With HSE06, we obtain for Ag$_{2}$HgSiS$_{4}$ (Pmn2$_{1}$, no. 31) a computed band gap of 1.73 eV.
With r2SCAN, we obtain for CdSnZn2Te4 (I-4) (-0.75% biaxial strain in the (001) plane) an energy relative to the unstrained cell of 0.463 meV/atom and a mean in-plane stress, positive in tension of -0.264 GPa.